Calculated properties

According to DFT-PBEsol, CoZnO2 [Cm] (-2% biaxial strain in the (001) plane) has an average volume per atom of 11 A^3/atom.
According to DFT-PBE, ordered Ba0.5Sr0.5TiO3 [Cm] has a min. Sr–1NN distance of 2.678 angstrom and a longest center-to-vertex distance in the Sr coordination polyhedron of 2.987 angstrom.
At the HSE06@PBE level, a sheet of GeSb2Se2Te2 (-1% uniaxial strain in its plane, at right angles to a shortest lattice vector) (remark: doubtful) shows an ionization potential of 4.7 eV.
According to WC, scheelite-type SrWO4 (-3% biaxial strain in the (001) plane) has a harmonic average of the effective mass of holes over crystal directions of 2.259 m_0.
According to rev-vdW-DF2, ordered TiS1.5Te0.5 [P3m1] (on the lattice of Mo2S3Te) (remark: doubtful) has a density of states within about 0.4 eV of the Fermi energy of 0.605 states/eV per atom and a degree of spin polarisation around E_F of 12.02 %.
At the DFT-r2SCAN level, CoNi3Si4 [R3] (-1.5% biaxial strain in the (0001) plane) shows a density of states within about 0.2 eV of the Fermi energy of 0.233 states/eV per atom, an energy difference ΔE with respect to the unstrained lattice of 5.610 meV/atom and a mean in-plane stress σ_∥ (positive = tensile) of -5.651 GPa.
According to DFT-PBEsol, FePt2Ni [P4/mmm] has a density of states within about 0.2 eV of the Fermi energy of 0.793 states/eV per atom, an average band velocity magnitude at E_F of 3.524 10⁵ m/s, a degree of spin polarisation around E_F of -54.74 % and a largest local magnetic moment (spin contribution) of 3.251 μ_B.
According to GW (G0W0@PBE), monoclinic AlNbO4 [C2/m] (+5.4% shear strain between [001] and [010]) has a calculated band gap of 5.7 eV.
At the PET-MAD-S 1.6 (machine-learned potential) level, Zn3Hg3Se2Te4 [P3m1] shows a VRH shear modulus G of 17.60 GPa, a Hill Young's modulus E_H of 46.68 GPa, an elastic stiffness c11 of 67.72 GPa, an elastic stiffness c12 of 30.32 GPa, an elastic stiffness c13 of 30.77 GPa and an elastic stiffness c33 of 86.94 GPa.
At the HSE06@PBE level, HfSn3O8 [Fmm2] (at 3 GPa) shows a calculated band gap of 4.6 eV.
According to PET-OMat-S (machine-learned potential), Re2MoO9 [Cmmm] has a minimum optical phonon frequency ω_min at the Γ point (imaginary modes negative) of 26.60 1/cm.
According to optB88-vdW, TaMoW2 [Pmmm] has an average volume per atom of 16 A^3/atom.
At the DFT-r2SCAN level, AgCu2Al [F-43m] (at 6 GPa) shows a density of states within about 0.2 eV of the Fermi energy of 0.247 states/eV per atom and an average band velocity magnitude at E_F of 13.06 10⁵ m/s.
At the PET-OMat-S (machine-learned potential) level, TiSiO4 [I41md] (at 1.5 GPa) shows an average volume per atom of 9 A^3/atom.
According to DFT (LDA), Cd2MoSiO6 [Fm-3m] has a density of states within about 0.2 eV of the Fermi energy of 0.437 states/eV per atom, a degree of spin polarisation around E_F of 19.69 % and a largest local magnetic moment (spin contribution) of 0.805 μ_B.
At the PBE+D3(BJ) level, NbSnS4 [C2/m] (+2.4% biaxial strain in the (100) plane, other dimensions held) shows a calculated band gap of 0.0 eV.